compound, system, theory, remark, result
amorphous In-Zn oxide (In:Zn = 1:5), "O atom (neighbours Zn at 1.97 Å (which has 4 O), In at 2.13 Å (4 O), Zn at 2.23 Å (5 O), In at 2.23 Å (4 O); 2.23 Å from the defect) at an O vacancy (charge +1; the missing O was bonded to 3 In; nearest metals In at 2.0 Å, In at 2.0 Å, In at 2.2 Å, Zn at 3.2 Å and Zn at 3.2 Å)", r²SCAN, a learned potential made the glass; it may ionize in a larger cell; this form is never the stable one in HSE06, integrated s spin density within the atom's PAW sphere 0.007 electrons; p-electron spin moment of the atom within its PAW sphere 0.057 electrons
amorphous 2:3:1 indium-gallium-zinc oxide, "O atom (neighbours Ga at 1.86 Å (which has 4 O), Zn at 1.93 Å (4 O), In at 2.11 Å (4 O); 2.98 Å from the defect) at an O vacancy (charge +1; the missing O was bonded to 1 In and 2 Ga; nearest metals Ga at 1.8 Å, In at 1.9 Å, Ga at 2.8 Å, Ga at 3.2 Å and Ga at 3.6 Å)", LAK on r²SCAN geometries, a learned potential made the glass; this form is never the stable one in HSE06, integrated s spin density within the atom's PAW sphere 0.006 electrons; p-electron spin moment of the atom within its PAW sphere 0.061 electrons
amorphous InGaZnO4 of low density (4.75 g/cm³), "O atom (neighbours Ga at 1.85 Å (which has 4 O), In at 2.09 Å (4 O), In at 2.39 Å (6 O); 3.19 Å from the defect) at an O vacancy (charge +1; the missing O was bonded to 3 In; nearest metals In at 2.0 Å, In at 2.3 Å, In at 2.4 Å, Ga at 3.3 Å and Ga at 3.7 Å)", r²SCAN, a learned potential made the glass; this form is never the stable one in HSE06, integrated s spin density within the atom's PAW sphere 0.005 electrons; p-electron spin moment of the atom within its PAW sphere 0.087 electrons
amorphous In-Ga oxide (In:Ga = 1:5), "In atom (neighbours O at 2.08, 2.09, 2.10, 2.22 and 2.38 Å; nearest metal Ga at 2.92 Å; 2.24 Å from the defect) at an O vacancy (charge +1; the missing O was bonded to 2 In and 2 Ga; nearest metals Ga at 2.1 Å, In at 2.2 Å, In at 2.2 Å, Ga at 2.6 Å and Ga at 3.1 Å)", r²SCAN, a learned potential made the glass; this form is never the stable one in HSE06, integrated s spin density within the atom's PAW sphere 0.042 electrons; p-electron spin moment of the atom within its PAW sphere 0.035 electrons; d component of the site-projected spin magnetisation (PAW sphere) 0.012 electrons
amorphous Ga-Zn oxide (Ga:Zn = 1:5), "Zn atom (neighbours O at 1.97, 1.99, 2.02, 2.13 and 2.25 Å; nearest metal Zn at 2.94 Å; 4.89 Å from the defect) at interstitial H (charge 0; as H on metal; nearest metals Zn at 1.7 Å, Zn at 1.8 Å, Zn at 3.0 Å, Zn at 3.1 Å and Zn at 3.3 Å)", LAK on r²SCAN geometries, a learned potential made the glass; this form is never the stable one in HSE06, integrated s spin density within the atom's PAW sphere -0.001 electrons; p-electron spin moment of the atom within its PAW sphere -0.001 electrons; d component of the site-projected spin magnetisation (PAW sphere) 0.011 electrons
amorphous In-Ga-Zn oxide (In:Ga:Zn = 1:3:2), "In atom (neighbours O at 2.14, 2.24, 2.25, 2.28, 2.28 and 2.30 Å; nearest metal In at 3.33 Å; 5.19 Å from the defect) at an O vacancy holding one H (charge 0; as H on metal; the missing O was bonded to 2 Ga and 1 Zn; nearest metals Ga at 1.8 Å, Ga at 1.9 Å, Zn at 2.6 Å, Ga at 3.5 Å and Zn at 3.6 Å)", LAK on r²SCAN geometries, a learned potential made the glass; this form is never the stable one in HSE06, integrated s spin density within the atom's PAW sphere 0.002 electrons; p-electron spin moment of the atom within its PAW sphere 0.000 electrons; d component of the site-projected spin magnetisation (PAW sphere) 0.000 electrons
amorphous In-Ga-Zn oxide (In:Ga:Zn = 1:4:1), "Ga atom (neighbours O at 1.84, 1.86, 1.86 and 1.87 Å; nearest metal Ga at 3.06 Å; 4.41 Å from the defect) at an O vacancy (charge +1; the missing O was bonded to 1 In and 2 Ga; nearest metals In at 1.6 Å, Ga at 2.6 Å, Ga at 3.1 Å, Zn at 3.3 Å and Ga at 3.4 Å)", HSE06 on r²SCAN geometries, a learned potential made the glass; this form is never the stable one in HSE06, integrated s spin density within the atom's PAW sphere 0.002 electrons; p-electron spin moment of the atom within its PAW sphere 0.001 electrons; d component of the site-projected spin magnetisation (PAW sphere) 0.001 electrons
a-In-Zn-O (cation ratio In:Zn = 2:1), "In atom (neighbours O at 2.09, 2.10, 2.17, 2.22, 2.23 and 2.62 Å; nearest metal Zn at 2.97 Å; 5.44 Å from the defect) at an O vacancy (charge +1; the missing O was bonded to 2 In and 2 Zn; nearest metals In at 1.8 Å, Zn at 2.3 Å, Zn at 2.6 Å, In at 2.6 Å and Zn at 3.3 Å)", r²SCAN, a learned potential made the glass; it may ionize in a larger cell; this form is never the stable one in HSE06, integrated s spin density within the atom's PAW sphere 0.002 electrons; p-electron spin moment of the atom within its PAW sphere 0.000 electrons; d component of the site-projected spin magnetisation (PAW sphere) 0.000 electrons
amorphous 1:1:4 indium-gallium-zinc oxide, "O atom (neighbours Ga at 1.80 Å (which has 4 O), Zn at 1.88 Å (4 O), Zn at 1.96 Å (4 O); 2.3 Å from the defect) at interstitial H (charge 0; as H on metal; nearest metals Zn at 1.8 Å, Zn at 2.1 Å, Ga at 2.4 Å, Zn at 2.4 Å and Zn at 2.9 Å)", r²SCAN, a learned potential made the glass; this form is never the stable one in HSE06, integrated s spin density within the atom's PAW sphere 0.007 electrons; p-electron spin moment of the atom within its PAW sphere 0.099 electrons
a-In-Ga-O (cation ratio In:Ga = 1:2), "In atom (neighbours O at 2.01, 2.03, 2.05, 2.27 and 2.31 Å; nearest metal Ga at 3.00 Å; 5.1 Å from the defect) at an O vacancy (charge +1; the missing O was bonded to 3 Ga; nearest metals Ga at 1.8 Å, Ga at 2.0 Å, Ga at 2.2 Å, In at 3.3 Å and Ga at 3.4 Å)", LAK on r²SCAN geometries, a learned potential made the glass; this form is never the stable one in HSE06, integrated s spin density within the atom's PAW sphere 0.001 electrons; p-electron spin moment of the atom within its PAW sphere 0.001 electrons; d component of the site-projected spin magnetisation (PAW sphere) 0.001 electrons
amorphous Ga-Zn oxide (Ga:Zn = 1:1), "O atom (neighbours Ga at 1.93 Å (which has 3 O), Zn at 1.96 Å (3 O), Zn at 2.01 Å (4 O), Zn at 2.18 Å (6 O); 2.59 Å from the defect) at an O vacancy holding one H (charge 0; as H on metal; the missing O was bonded to 2 Ga and 2 Zn; nearest metals Ga at 1.8 Å, Ga at 1.8 Å, Zn at 2.3 Å, Zn at 2.3 Å and Zn at 3.5 Å)", HSE06 on r²SCAN geometries, a learned potential made the glass; this form is never the stable one in HSE06, integrated s spin density within the atom's PAW sphere 0.008 electrons; p-electron spin moment of the atom within its PAW sphere 0.059 electrons
Ga2O3 in the amorphous state, "O atom (neighbours Ga at 1.86 Å (which has 3 O), Ga at 1.93 Å (5 O), Ga at 1.95 Å (6 O); 2.8 Å from the defect) at an O vacancy holding one H (charge 0; as H on metal; the missing O was bonded to 3 Ga; nearest metals Ga at 1.7 Å, Ga at 1.8 Å, Ga at 1.9 Å, Ga at 3.3 Å and Ga at 3.3 Å)", HSE06 on r²SCAN geometries, a learned potential made the glass; this form is never the stable one in HSE06, integrated s spin density within the atom's PAW sphere 0.008 electrons; p-electron spin moment of the atom within its PAW sphere 0.067 electrons
amorphous 1:2:1 indium-gallium-zinc oxide, "In atom (neighbours O at 2.05, 2.13, 2.15, 2.17, 2.23 and 2.63 Å; nearest metal Ga at 3.12 Å; 3.2 Å from the defect) at interstitial H (charge 0; as H on metal; nearest metals Zn at 1.8 Å, Ga at 2.2 Å, In at 3.2 Å, In at 3.3 Å and Ga at 3.3 Å)", r²SCAN, a learned potential made the glass; the structure isn't a minimum in HSE06; this form is never the stable one in HSE06, integrated s spin density within the atom's PAW sphere -0.001 electrons; p-electron spin moment of the atom within its PAW sphere -0.001 electrons; d component of the site-projected spin magnetisation (PAW sphere) 0.000 electrons
amorphous In-Ga-Zn oxide (In:Ga:Zn = 4:1:1), "O atom (neighbours In at 2.11 Å (which has 5 O), In at 2.15 Å (5 O), In at 2.19 Å (6 O); 2.65 Å from the defect) at an O vacancy holding one H (charge 0; as H on metal; the missing O was bonded to 3 In and 1 Zn; nearest metals In at 1.9 Å, Ga at 1.9 Å, In at 2.5 Å, In at 3.0 Å and Zn at 3.0 Å)", r²SCAN, a learned potential made the glass; the structure isn't a minimum in HSE06; it may ionize in a larger cell; this form is never the stable one in HSE06, integrated s spin density within the atom's PAW sphere 0.004 electrons; p-electron spin moment of the atom within its PAW sphere 0.071 electrons
a-Ga-Zn-O (cation ratio Ga:Zn = 2:1), "Ga atom (neighbours O at 1.83, 1.85 and 1.89 Å; H at 2.00 Å; nearest metal Ga at 3.06 Å; 1.64 Å from the defect) at an O vacancy holding one H (charge 0; as H on metal; the missing O was bonded to 3 Ga; nearest metals Ga at 1.6 Å, Ga at 2.1 Å, Ga at 2.1 Å, Zn at 3.4 Å and Ga at 3.5 Å)", r²SCAN, a learned potential made the glass; this form is never the stable one in HSE06, integrated s spin density within the atom's PAW sphere 0.055 electrons; p-electron spin moment of the atom within its PAW sphere 0.060 electrons; d component of the site-projected spin magnetisation (PAW sphere) 0.008 electrons
amorphous 2:1:3 indium-gallium-zinc oxide, "Zn atom (neighbours O at 1.94, 1.95, 1.97 and 2.06 Å; nearest metal In at 3.06 Å; 2.56 Å from the defect) at an O vacancy holding one H (charge 0; as H on metal; the missing O was bonded to 2 In, 1 Ga and 1 Zn; nearest metals In at 1.7 Å, In at 1.8 Å, Ga at 2.5 Å, Zn at 2.6 Å and Zn at 3.2 Å)", r²SCAN, a learned potential made the glass; this form is never the stable one in HSE06, integrated s spin density within the atom's PAW sphere -0.002 electrons; p-electron spin moment of the atom within its PAW sphere -0.002 electrons; d component of the site-projected spin magnetisation (PAW sphere) 0.005 electrons
a-Ga-Zn-O (cation ratio Ga:Zn = 1:2), "Zn atom (neighbours O at 2.04, 2.05, 2.07, 2.19 and 2.20 Å; nearest metal Ga at 2.84 Å; 4.2 Å from the defect) at an O vacancy (charge +1; the missing O was bonded to 2 Ga and 2 Zn; nearest metals Zn at 1.7 Å, Ga at 1.8 Å, Ga at 2.2 Å, Zn at 2.9 Å and Ga at 3.6 Å)", r²SCAN, a learned potential made the glass; this form is never the stable one in HSE06, integrated s spin density within the atom's PAW sphere 0.003 electrons; p-electron spin moment of the atom within its PAW sphere 0.000 electrons; d component of the site-projected spin magnetisation (PAW sphere) 0.001 electrons
amorphous 5:1:6 indium-gallium-zinc oxide, "Zn atom (neighbours O at 1.89, 1.92 and 1.95 Å; nearest metal Zn at 2.77 Å; 1.81 Å from the defect) at an O vacancy (charge +1; the missing O was bonded to 1 In, 1 Ga and 2 Zn; nearest metals Zn at 1.8 Å, Zn at 1.8 Å, In at 2.6 Å, Ga at 2.9 Å and Zn at 3.5 Å)", LAK on r²SCAN geometries, a learned potential made the glass; it may ionize in a larger cell; this form is never the stable one in HSE06, integrated s spin density within the atom's PAW sphere 0.039 electrons; p-electron spin moment of the atom within its PAW sphere 0.048 electrons; d component of the site-projected spin magnetisation (PAW sphere) 0.007 electrons
amorphous In-Ga-Zn oxide (In:Ga:Zn = 3:1:1), "In atom (neighbours O at 2.06, 2.07, 2.12, 2.12 and 2.40 Å; nearest metal Ga at 3.17 Å; 3.98 Å from the defect) at an O vacancy holding one H (charge 0; as H on metal; the missing O was bonded to 3 In and 1 Ga; nearest metals Ga at 1.6 Å, In at 2.3 Å, In at 2.5 Å, In at 3.6 Å and Ga at 3.8 Å)", HSE06 on r²SCAN geometries, a learned potential made the glass; it may ionize in a larger cell; this form is never the stable one in HSE06, integrated s spin density within the atom's PAW sphere 0.005 electrons; p-electron spin moment of the atom within its PAW sphere 0.003 electrons; d component of the site-projected spin magnetisation (PAW sphere) 0.000 electrons
amorphous 1:1:2 indium-gallium-zinc oxide, "Zn atom (neighbours O at 1.92, 1.94 and 1.96 Å; nearest metal Zn at 2.75 Å; 1.72 Å from the defect) at an O vacancy (charge +1; the missing O was bonded to 2 In and 2 Zn; nearest metals Zn at 1.7 Å, In at 2.3 Å, In at 2.8 Å, Zn at 3.1 Å and Ga at 3.1 Å)", r²SCAN, a learned potential made the glass; it may ionize in a larger cell; this form is never the stable one in HSE06, integrated s spin density within the atom's PAW sphere 0.040 electrons; p-electron spin moment of the atom within its PAW sphere 0.038 electrons; d component of the site-projected spin magnetisation (PAW sphere) 0.010 electrons
amorphous 2:1:2 indium-gallium-zinc oxide, "In atom (neighbours O at 2.05, 2.07, 2.13, 2.26, 2.27 and 2.45 Å; nearest metal Ga at 3.07 Å; 3.56 Å from the defect) at an O vacancy holding two H (charge +1; as two H on metals; the missing O was bonded to 3 In and 1 Zn; nearest metals In at 2.0 Å, Zn at 2.1 Å, In at 2.3 Å, In at 2.5 Å and Zn at 3.6 Å)", LAK on r²SCAN geometries, a learned potential made the glass; the structure isn't a minimum in HSE06; this form is never the stable one in HSE06, integrated s spin density within the atom's PAW sphere -0.002 electrons; p-electron spin moment of the atom within its PAW sphere -0.002 electrons; d component of the site-projected spin magnetisation (PAW sphere) 0.001 electrons
amorphous 2:1:1 indium-gallium-zinc oxide, "In atom (neighbours O at 2.00, 2.07, 2.12, 2.16 and 2.39 Å; nearest metal In at 3.19 Å; 2.89 Å from the defect) at interstitial H (charge 0; as H on metal; nearest metals Ga at 1.9 Å, Zn at 2.6 Å, Ga at 2.7 Å, Ga at 2.8 Å and In at 2.9 Å)", r²SCAN, a learned potential made the glass; this form is never the stable one in HSE06, integrated s spin density within the atom's PAW sphere -0.001 electrons; p-electron spin moment of the atom within its PAW sphere -0.002 electrons; d component of the site-projected spin magnetisation (PAW sphere) 0.000 electrons
amorphous 4:2:3 indium-gallium-zinc oxide, "O atom (neighbours Ga at 1.85 Å (which has 4 O), Zn at 1.99 Å (4 O), In at 2.20 Å (5 O), In at 2.54 Å (4 O); 3.18 Å from the defect) at an O vacancy (charge +1; the missing O was bonded to 2 In and 2 Zn; nearest metals In at 1.9 Å, Zn at 2.2 Å, In at 2.3 Å, Zn at 2.6 Å and In at 3.4 Å)", LAK on r²SCAN geometries, a learned potential made the glass; this form is never the stable one in HSE06, integrated s spin density within the atom's PAW sphere 0.010 electrons; p-electron spin moment of the atom within its PAW sphere 0.074 electrons
amorphous In-Ga-Zn oxide (In:Ga:Zn = 3:1:2), "O atom (neighbours Zn at 2.00 Å (which has 4 O), In at 2.13 Å (5 O), In at 2.14 Å (6 O); H at 2.27 Å; 2.27 Å from the defect) at interstitial H (charge 0; as H on metal; nearest metals Zn at 1.9 Å, In at 2.1 Å, In at 2.4 Å, Zn at 2.8 Å and In at 3.3 Å)", HSE06 on r²SCAN geometries, a learned potential made the glass; the structure isn't a minimum in HSE06; this form is never the stable one in HSE06, integrated s spin density within the atom's PAW sphere 0.006 electrons; p-electron spin moment of the atom within its PAW sphere 0.159 electrons
amorphous 3:2:1 indium-gallium-zinc oxide, "H atom (neighbours Ga at 1.64 Å (which has 3 O), Zn at 1.80 Å (4 O); nearest O at 2.60 and 2.60 Å) at an O vacancy holding one H (charge 0; as H on metal; the missing O was bonded to 1 In, 1 Ga and 1 Zn; nearest metals Zn at 1.9 Å, Ga at 1.9 Å, In at 2.2 Å, Ga at 3.3 Å and Ga at 3.8 Å)", r²SCAN, a learned potential made the glass; this form is never the stable one in HSE06, integrated s spin density within the atom's PAW sphere 0.010 electrons
amorphous In-Zn oxide (In:Zn = 5:1), "In atom (neighbours O at 2.05, 2.07, 2.16, 2.17 and 2.22 Å; nearest metal Zn at 2.91 Å; 4.12 Å from the defect) at interstitial H (charge 0; as H on metal; nearest metals Zn at 1.7 Å, In at 2.1 Å, In at 3.0 Å, In at 3.1 Å and In at 3.2 Å)", r²SCAN, a learned potential made the glass; the structure isn't a minimum in HSE06; this form is never the stable one in HSE06, integrated s spin density within the atom's PAW sphere -0.001 electrons; p-electron spin moment of the atom within its PAW sphere 0.000 electrons; d component of the site-projected spin magnetisation (PAW sphere) 0.000 electrons
a-In-Zn-O (cation ratio In:Zn = 1:1), "O atom (neighbours Zn at 2.10 Å (which has 4 O), In at 2.11 Å (5 O), In at 2.16 Å (6 O), In at 2.25 Å (5 O); 2.43 Å from the defect) at interstitial H (charge 0; as H on metal; nearest metals Zn at 1.8 Å, Zn at 1.8 Å, In at 2.9 Å, In at 3.0 Å and Zn at 3.2 Å)", LAK on r²SCAN geometries, a learned potential made the glass; the structure isn't a minimum in HSE06; this form is never the stable one in HSE06, integrated s spin density within the atom's PAW sphere 0.003 electrons; p-electron spin moment of the atom within its PAW sphere 0.077 electrons